Calculated properties

We ran vdW-DF2 on a neutral vacant tin site (Va_{Sn}) (site 1 of 6) in rhombohedral ordered Sn0.6Ge0.1Si0.3 (space group #160) (30-atom cell) (remark: doubtful: a label or description may not fit the structure that was computed) and found that its density of states within about 0.4 eV of the Fermi level is 0.273 states/eV per atom.

When orthorhombic Ni4InSb (space group #63) is calculated with r2SCAN meta-GGA, the density of states within about 0.4 eV of the Fermi level is 0.626 states/eV per atom.

We ran SOGGA on double perovskite La2ZnRhO6 and found that its density of states within about 0.4 eV of the Fermi level is 0.524 states/eV per atom, its spin polarisation near the Fermi level is -33.67 % and its largest spin moment on one atom is 0.554 μB.

We ran vdW-DF3-opt1 on tetragonal Ag2CuNTe4 (space group #113) and found that its density of states within about 0.4 eV of the Fermi level is 0.536 states/eV per atom.

When tetragonal Ca2RhAgN (space group #123) is calculated with DFT (PBEsol), the density of states within about 0.4 eV of the Fermi level is 0.377 states/eV per atom.

When a neutral vacant zirconium site (Va_{Zr}) (site 3 of 4) in orthorhombic Zr4VC2N3 (space group #44) (30-atom cell) is calculated with DFT (PBEsol), the density of states within about 0.4 eV of the Fermi level is 0.319 states/eV per atom.

When a neutral vacant silicon site (Va_{Si}) (site 4 of 4) in monoclinic Co5Ni3Si4 (space group #6) (24-atom cell) is calculated with r2SCAN+rVV10, the density of states within about 0.4 eV of the Fermi level is 0.592 states/eV per atom, the spin polarisation near the Fermi level is -39.09 %, the net spin moment of the cell is 11.05 μB and the largest spin moment on one atom is 1.420 μB.

When the (010) surface of RuSb (space group Pnma) (9.5 Å film) is calculated with DFT (PBEsol), the density of states within about 0.4 eV of the Fermi level is 1.018 states/eV per atom.

When neutral antisite gold on the aluminum sublattice (Au_{Al}) in tetragonal Au2Al (space group #141) (30-atom cell) is calculated with DFT (PBEsol), the density of states within about 0.4 eV of the Fermi level is 0.328 states/eV per atom.

We ran r2SCAN meta-GGA on a bromine substitutional on tellurium (Br_{Te}) (site 3 of 3) in trigonal Hf3ZrS5Te3 (space group #156) (1 in 12) and found that its density of states within about 0.4 eV of the Fermi level is 0.270 states/eV per atom.

We ran r2SCAN meta-GGA on a neutral vacant iridium site (Va_{Ir}) (14-fold site) in tetragonal Ir3RhIn4 (space group #139) (32-atom cell) and found that its density of states within about 0.4 eV of the Fermi level is 0.449 states/eV per atom.

We ran PBEsol+SOC on a ruthenium substitutional on cobalt (Ru_{Co}) (14-fold site) in tetragonal UCo5Si3 (space group #123) (5% Ru) and found that its density of states within about 0.4 eV of the Fermi level is 1.444 states/eV per atom, its net spin moment of the cell is 11.79 μB, its largest spin moment on one atom is 1.086 μB and its largest orbital moment on one atom, in size is 1.694 μB.

When monoclinic Sc2CoSi2 (space group #12) is calculated with DFT-LDA, the density of states within about 0.4 eV of the Fermi level is 0.708 states/eV per atom.

We ran HSE06 hybrid DFT on orthorhombic Sc6ZnCd4Si (space group #38) and found that its density of states within about 0.4 eV of the Fermi level is 0.531 states/eV per atom and its energy of mixing from Sc6Zn5Si and Sc6Cd5Si in the Cmmm structure is 16.88 meV/atom.

When tetragonal MnFeZrSi2 (space group #119) is calculated with DFT (PBEsol), the density of states within about 0.4 eV of the Fermi level is 0.685 states/eV per atom, the spin polarisation near the Fermi level is -32.53 % and the largest spin moment on one atom is 1.985 μB.

We ran DFT (PBEsol) on neutral antisite nickel on the copper sublattice (Ni_{Cu}) in tetragonal Rh3Ni3Cu2Al8 (space group #123) (32-atom cell) and found that its density of states within about 0.4 eV of the Fermi level is 0.403 states/eV per atom.

We ran SOGGA11 on Pd4CoCu3O8 (space group R-3m) and found that its density of states within about 0.4 eV of the Fermi level is 0.737 states/eV per atom, its spin polarisation near the Fermi level is -4.51 % and its largest spin moment on one atom is 0.299 μB.

When tetragonal Sr2Pd4P3Sb (space group #115) is calculated with WC, the density of states within about 0.4 eV of the Fermi level is 0.487 states/eV per atom.

We ran HSE12 on tetragonal Sc4IrBi2 (space group #140) and found that its density of states within about 0.4 eV of the Fermi level is 0.481 states/eV per atom.

We ran DFT (PBEsol) on neutral antisite bismuth on the tellurium sublattice (Bi_{Te}) in orthorhombic La3Bi2Te (space group #71) (30-atom cell) and found that its density of states within about 0.4 eV of the Fermi level is 0.388 states/eV per atom.

We ran optB88-vdW on orthorhombic WMo2Ge4Si2 (space group #42) and found that its density of states within about 0.4 eV of the Fermi level is 0.204 states/eV per atom.

We ran DFT (PBEsol) on Al substituting for Zn in Cu9Zn2Ge (space group P4/mmm) (1 in 8) and found that its density of states within about 0.4 eV of the Fermi level is 0.292 states/eV per atom.

We ran r2SCAN meta-GGA on a neutral vacant strontium site (Va_{Sr}) in tetragonal Sr2Pd4AuGa3 (space group #115) (30-atom cell) and found that its density of states within about 0.4 eV of the Fermi level is 0.394 states/eV per atom.

When Ag5CuAu (space group P2/m) is calculated with r2SCAN meta-GGA, the density of states within about 0.4 eV of the Fermi level is 0.255 states/eV per atom and the energy of mixing from Ag5Cu2 and Ag5Au2 in the R-3m structure is -21.44 meV/atom.

We ran HSE06 hybrid DFT on tetragonal La2Pd3AuAs4 (space group #115) and found that its density of states within about 0.4 eV of the Fermi level is 0.286 states/eV per atom.

We ran DFT-LDA on neutral interstitial silicon (Si_{i}) in trigonal Y3NiIn3Si2 (space group #157) (27-atom cell) and found that its density of states within about 0.4 eV of the Fermi level is 0.482 states/eV per atom.

When tetragonal Nb14WZn (space group #123) is calculated with r2SCAN+SOC, the density of states within about 0.4 eV of the Fermi level is 1.031 states/eV per atom.

We ran r2SCAN+SOC on neutral antisite copper on the hafnium sublattice (Cu_{Hf}) (8-fold site) in tetragonal Hf5Cu3 (space group #123) (32-atom cell) and found that its density of states within about 0.4 eV of the Fermi level is 0.681 states/eV per atom.

We ran r2SCAN meta-GGA on monoclinic La2Pd6Ga (space group #12) and found that its density of states within about 0.4 eV of the Fermi level is 0.375 states/eV per atom.

When a titanium substitutional on hafnium (Ti_{Hf}) (6-fold site) in tetragonal Hf5Si4 (space group #92) (1 in 20) is calculated with HSE06 hybrid DFT, the density of states within about 0.4 eV of the Fermi level is 0.408 states/eV per atom.

When a neutral Sn vacancy in Sc3Ir2CoSn3 (space group P-62m) (27-atom cell) is calculated with HSE06 hybrid DFT, the density of states within about 0.4 eV of the Fermi level is 0.322 states/eV per atom, the spin polarisation near the Fermi level is -3.04 %, the net spin moment of the cell is 2.701 μB and the largest spin moment on one atom is 1.323 μB.

When a platinum substitutional on rhodium (Pt_{Rh}) (site 4 of 4) in tetragonal ScNb2Rh9 (space group #123) (11.1% Pt) is calculated with r2SCAN+SOC, the density of states within about 0.4 eV of the Fermi level is 0.685 states/eV per atom.